We ran r2SCAN+U+rVV10 on MnH2Br6 (space group C2/c) and found that its E_f is -0.42 eV atom⁻¹.
We ran r2SCAN+U+rVV10 on TlMnSnBr6 (space group P312) and found that its E_f is -0.92 eV atom⁻¹.
When RbLiZnSe2 (space group I-4m2) is calculated with r2SCAN, the E_f is -1.26 eV atom⁻¹.
We ran r2SCAN on LaPd10Cu2 (space group Fmmm) and found that its E_f is -0.29 eV atom⁻¹.